DFT results

## Pb$_{3}$Sn$_{2}$CdTe$_{6}$ in C2/m
r²SCAN results
volume per atom: 33 Å³ per atom

## MnAu2In in Pmmm
DFT-LDA results
remark: doubtful
magnetocrystalline anisotropy energy (positive for an easy axis): -0.006 meV atom⁻¹

## Y$_{2}$Ni$_{3}$TlGe$_{4}$ in P-4m2
HSE results
formation energy per atom: -0.6 eV/atom

## Pb$_{2}$CdNSb in P4/mmm
PET-OMat-S (machine-learned potential) results
elastic constant C$_{44}$: 28.92 GPa
Poisson's ratio from the Hill-averaged bulk and shear moduli: 0.291
longitudinal wave velocity of the polycrystalline aggregate: 3.337 km/s
aggregate shear-wave velocity V$_{S}$: 1.811 km/s
Debye temperature derived from elastic moduli: 206.8 K

## Sn$_{3}$Si in Imm2
GGA-PBEsol results
volume per atom: 30 Å³ per atom

## TiH$_{4}$ in C2/c, under 2 GPa
r2SCAN+D3(BJ) results
density of electronic states g(E) within roughly 0.2 eV on either side of the Fermi level: 0.071 states/eV per atom

## LiAg$_{3}$ in Pm-3m, same cell size and shape as PtAg$_{3}$
r²SCAN results
density of electronic states g(E) within roughly 0.2 eV on either side of the Fermi level: 0.277 states/eV per atom
mean Fermi velocity ⟨v$_{F}$⟩: 10.16 10⁵ m/s
arithmetic mean of the Voigt and Reuss shear moduli: 25.50 GPa
E$_{Hill}$: 68.57 GPa
elastic constant C$_{11}$: 92.53 GPa
elastic constant C$_{12}$: 64.09 GPa

## InAlS$_{2}$ in R-3m
SevenNet-0 (machine-learned potential) results
arithmetic mean of the Voigt and Reuss shear moduli: 21.68 GPa
E$_{Hill}$: 56.89 GPa
elastic constant C$_{11}$: 93.40 GPa
elastic constant C$_{12}$: 31.22 GPa
elastic constant C$_{13}$: 26.29 GPa
elastic constant C$_{33}$: 100.4 GPa

## Ta$_{4}$Ru$_{2}$NiAl$_{9}$ in P4mm, -4.5% (001) biaxial strain
r²SCAN results
volume per atom: 15 Å³ per atom

## PbHg$_{3}$Te$_{4}$ in Cm
HSE results
remark: doubtful: it includes the strain energy of another functional's geometry
formation energy per atom: -0.2 eV/atom

## arsenic dioxide (AsO$_{2}$) in C2/c
GGA-PBEsol results
average distance from the As site to its first coordination shell: 1.898 Å

## C$_{7}$H$_{8}$N$_{4}$O in P2$_{1}$
DFT-LDA results
computed minimum direct band gap: 3.622 eV

## Ti$_{4}$NbCo$_{5}$ in P4/mmm, under 4 GPa
r²SCAN results
remark: doubtful
density of electronic states g(E) within roughly 0.2 eV on either side of the Fermi level: 0.724 states/eV per atom
largest on-site spin moment: 1.230 μ_B

## Mg$_{5}$Pt$_{6}$Al in Immm
mBEEF results
density of electronic states g(E) within roughly 0.4 eV on either side of the Fermi level: 0.221 states/eV per atom

## Fe$_{2}$Pd$_{7}$ in P-31m
MACE-MPA-0 (machine-learned potential) results
volume per atom: 15 Å³ per atom

## Ba$_{3}$In$_{2}$O$_{6}$ in I4/mmm, +1.5% [100] uniaxial strain, lateral dimensions fixed
r²SCAN results
average nearest-neighbor distance: 2.261 Å
distance from barium to the closest atom in its first coordination shell: 2.564 Å
distance from barium to the furthest atom in its first coordination sphere: 2.800 Å